Calculations on a V$_\text{S}^{0}$ center (next to 4 Rh) in tetragonal Rh$_{5}$NiS$_{8}$ in I$\bar{4}$m2 (pure-element reservoirs, 28-atom supercell) with MACE-MPA-0 (machine-learned potential) yield a formation energy of 1.75 eV.
Calculations on a neutral Al-on-Cu antisite in Cu2Al5 in R-3m (49-atom cell, Al-rich) with MACE-MPA-0 (machine-learned potential) yield a formation energy of 0.13 eV.
Calculations on a V$_\text{Te}^{0}$ center (next to 3 Ga) in tetragonal AuGa$_{5}$Te$_{8}$ in P$\bar{4}$2m (pure-element reservoirs, 28-atom supercell) with DFT-PBEsol yield a formation energy of 1.90 eV.
Calculations on a neutral Ca interstitial in CaMgCu2P2 in P-3m1 (24-atom cell, from the pure elements) with DFT (r2SCAN) yield a formation energy of 2.39 eV.
Calculations on a neutral In vacancy (site 1 of 2) in Au2In2BiSb in P-4m2 (24-atom cell, from the pure elements) with DFT-PBEsol yield a formation energy of 1.07 eV.
With hybrid DFT (HSE06), we obtain for a V$_\text{Pd}^{0}$ center in orthorhombic Sc$_{2}$Pd$_{2}$Ga in Immm (pure-element reservoirs, 30-atom supercell) (remark: doubtful: it includes the strain energy of another functional's geometry) a formation energy of 2.48 eV.
Calculations on a Li$_\text{i}^{0}$ center in orthorhombic Ga$_{2}$Al$_{4}$AsSb$_{5}$ in Pmm2 (pure-element reservoirs, 24-atom supercell) with hybrid DFT (HSE06) (remark: doubtful: it includes the strain energy of another functional's geometry) yield a formation energy of 0.42 eV.
With hybrid DFT (HSE06), we obtain for a S$_\text{Cu}^{0}$ center in cubic Cu$_{3}$PS$_{4}$ (copper thiophosphate) in P$\bar{4}$3m (pure-element reservoirs, 32-atom supercell) (remark: doubtful: it includes the strain energy of another functional's geometry) a formation energy of 3.07 eV.
With SCAN, we obtain for a V$_\text{Sc}^{0}$ center (site 3 of 3) in orthorhombic Sc$_{5}$AlN$_{6}$ in Pmmm (pure-element reservoirs, 48-atom supercell) (remark: doubtful: it includes the strain energy of another functional's geometry) a formation energy of 9.98 eV.
With DFT (r2SCAN), we obtain for a B$_\text{P}^{0}$ center (site 4 of 4) in trigonal B$_{3}$P$_{2}$Sb in P3m1 (pure-element reservoirs, 48-atom supercell) (remark: doubtful) a formation energy of 2.93 eV.
With r²SCAN+D3(BJ)-ATM, we obtain for a neutral P vacancy (site 1 of 3) in In5GaP6 in C2 (36-atom cell, from the pure elements) a formation energy of 2.85 eV.
Calculations on a V$_\text{Ti}^{0}$ center in tetragonal Ti$_{2}$Al$_{5}$ in I4/mmm (Ti-rich environment, 35 atoms per supercell) with DFT-PBEsol yield a formation energy of 2.04 eV.
With DFT (r2SCAN), we obtain for an As$_\text{Ga}^{0}$ center (site 1 of 6) in monoclinic InGa$_{6}$P$_{2}$As$_{5}$ in Cm (pure-element reservoirs, 28-atom supercell) a formation energy of 2.53 eV.
Calculations on a V$_\text{Te}^{0}$ center (site 1 of 5) in monoclinic Sb$_{4}$SeTe$_{5}$ in Cm (pure-element reservoirs, 30-atom supercell) with r²SCAN+D3(BJ) yield a formation energy of 1.58 eV.
Calculations on a V$_\text{La}^{0}$ center (next to 4 Ga and 4 Zn) in orthorhombic La$_{3}$Zn$_{2}$Ga in Cmmm (pure-element reservoirs, 24-atom supercell) with PET-MAD-S 1.6 (machine-learned potential) yield a formation energy of 0.93 eV.
Calculations on a N$_\text{i}^{0}$ center in triclinic In$_{3}$N$_{2}$P in P1 (pure-element reservoirs, 24-atom supercell) with rev-vdW-DF2 (remark: doubtful: it includes the strain energy of another functional's geometry) yield a formation energy of 2.28 eV.
Calculations on a neutral Sn vacancy (next to 6 Te) in Pb4Sn2S3Te3 in P3m1 (48-atom cell, from the pure elements) with PET-OMAD-S (machine-learned potential) yield a formation energy of 0.85 eV.
Calculations on a Si$_\text{Ge}^{0}$ center in tetragonal SrRhGe$_{2}$Si in I4mm (pure-element reservoirs, 25-atom supercell) with r²SCAN+D3(BJ) (remark: doubtful: it includes the strain energy of another functional's geometry) yield a formation energy of 0.00 eV.
Calculations on a V$_\text{Pt}^{0}$ center (next to 5 Mg and 3 Zr) in trigonal Mg$_{2}$ZrPt$_{3}$ in P$\bar{3}$m1 (pure-element reservoirs, 36-atom supercell) with OFR2 (remark: doubtful: it includes the strain energy of another functional's geometry) yield a formation energy of 1.68 eV.
With SCAN+rVV10, we obtain for a Sc$_\text{i}^{0}$ center in hexagonal ScPt$_{2}$Zn in P6$_{3}$/mmc (pure-element reservoirs, 32-atom supercell) (remark: doubtful: it includes the strain energy of another functional's geometry) a formation energy of -1.88 eV.
Calculations on an Y$_\text{Sc}^{0}$ center (site 1 of 3) in monoclinic YScN$_{2}$ in C2 (pure-element reservoirs, 36-atom supercell) with DFT (LDA) (remark: doubtful: it includes the strain energy of another functional's geometry) yield a formation energy of 0.17 eV.
Calculations on a neutral C vacancy (site 1 of 3) in Hf4TaC5 in R-3m (30-atom cell, from the pure elements) with DFT-PBEsol (remark: doubtful) yield a formation energy of 1.32 eV.
With DFT (LDA), we obtain for a neutral H vacancy (site 1 of 2) in Li3H3N2 in Pm (32-atom cell, from the pure elements) (remark: doubtful: it includes the strain energy of another functional's geometry) a formation energy of 2.67 eV.
With hybrid DFT (HSE06), we obtain for a V$_\text{Pt}^{0}$ center (site 2 of 4) in triclinic Pt$_{7}$Cu$_{4}$ in P$\bar{1}$ (Cu-rich environment, 33 atoms per supercell) (remark: doubtful: it includes the strain energy of another functional's geometry) a formation energy of 1.08 eV.